Calculated properties

When AgYP₂S₆ (space group No. 163) is calculated with GW (G₀W₀@r2SCAN), the calculated minimum vertical gap between the valence and conduction bands is 3.62 eV, the renormalisation factor Z at the valence-band maximum is 0.77, the spectral weight of the quasiparticle peak at the CBM is 0.79, the calculated band gap in the presence of spin-orbit coupling is 3.53 eV and the calculated smallest direct gap including spin–orbit coupling (SOC) is 3.61 eV.